Simulation summary

HISS gives CoPt$_3$Ni$_2$Si$_3$ (Imm2, orthorhombic) ([001] axis strained uniaxially by +1.5%) an electronic density of states near the Fermi level (within about 0.2 eV) of 0.366 states/eV per atom.

rSCAN gives Sc2RuAlO6 (R-3) a maximum spin magnetic moment on a single atom of 0.852 Bohr magnetons.

r²SCAN gives Ba$_2$CdN$_2$ (I4/mmm, tetragonal) (uniaxial [110] strain of +1%, laterally clamped) a harmonic mean of the directional hole effective masses of 0.725 m_0, a strain energy E$_s$ of 0.484 meV/atom and a uniaxial stress (tension positive) of 0.847 GPa.

r²SCAN predicts that α-Ga$_4$GeO$_8$ ([010] axis strained uniaxially by -3%) has a theoretical E$_g$ of 3.08 eV.

DFT-LDA predicts that Sn3GeO8 (Pmmm) (+0.5% biaxial strain in the (010) plane) has an electron effective mass of 0.15 m_0.

HSE gives GdC2 (C2/c) a ΔE$_f$ of -0.22 eV/atom. When GdC2 (I4/mmm) is measured, the formation enthalpy is -25 kcal/mol (298 K).

TM predicts that SrAuBi (R3m, rhombohedral) (remark: doubtful: it includes the strain energy of another functional's geometry) has an E − E(P$\bar{6}$m2) of 5.74 meV/atom.

GGA-PBEsol gives La2Ag2AlInGa4 (Pmm2) (remark: without LO-TO splitting) a top zone-centre optical mode of 277 cm^-1.

GFN1-xTB (tight binding) gives Ge$_3$C$_4$ (C2/m, monoclinic) a theoretical minimum direct energy gap of 1.131 eV.

PBEsol+DMFT gives Ti$_3$Ge (Pm$\bar{3}$n, cubic) a largest long-lived d-shell local moment in the paramagnetic state of 0.261 Bohr magnetons, a maximum instantaneous local moment of a d shell of 1.668 Bohr magnetons and a m*/m$_{band}$ of 1.274.

mBJ predicts that Y2WO6 (C2/m) (remark: doubtful) has an electron effective mass of 1.41 m_0.

r²SCAN predicts that B1 yttrium monoselenide has an incompressibility of 85 GPa. Experiment gives it a bulk modulus of 82 GPa.

MS0 predicts that Co$_4$Ga$_3$Sn (P4/mmm, tetragonal) ([100] axis strained uniaxially by -1.5%) has an electronic density of states near the Fermi level (within about 0.2 eV) of 0.385 states/eV per atom.

GFN1-xTB (tight binding) predicts that ordered WS$_{1.5}$Se$_{0.5}$ (Cm, monoclinic) (ε$_{biax}$ = +2.4% in the (100) plane, all other strains zero) (remark: doubtful: it relaxed to a cell whose proportions differ from the given one's by over 8%) has an electron effective mass of 0.58 m_0.

PET-OMat-S (machine-learned potential) predicts that Cu4Ge2TeSSe4 (Cm) (-3% biaxial strain in the (010) plane) has a strain energy E$_s$ of 12.93 meV/atom and a half-trace of the in-plane stress tensor (compression negative) of -3.039 GPa.

HSE predicts that Ca$_2$CuWO$_6$ (C2/m, monoclinic) (at the lattice parameters of Sr$_2$CuWO$_6$) has a maximum spin magnetic moment on a single atom of 0.762 Bohr magnetons.